Computed values

The Zn_Sn–V_O center in rutile SnO2 (charge +1, spin 1/2, about Cs symmetry, nucleus: Sn with 6 O at 2.01 to 2.08 Å, 4.72 Å from the atom with the most spin) was studied in r²SCAN on HSE06 geometries (remark: the isotropic part lacks core polarization), where its isotropic component of the tin-119 hyperfine tensor equals 18.9 MHz and its anisotropic ¹¹⁹Sn hyperfine coupling constant b (A∥ = a + 2b) equals 0.37 MHz.
Within r²SCAN on HSE06 geometries, the Al_Si–Sn_Si center in α-quartz SiO2 (P3_221) (charge +1, spin 1, about C1 symmetry, nucleus: Sn with 4 O at 1.87 to 2.05 Å, part of the defect, 2.05 Å from the atom with the most spin) (remark: HSE06, which gave the structure, may spread the hole too far; the isotropic part lacks core polarization) is found to have an isotropic component of the tin-119 hyperfine tensor of 95.7 MHz and an anisotropic ¹¹⁹Sn hyperfine coupling constant b (A∥ = a + 2b) of 4.35 MHz.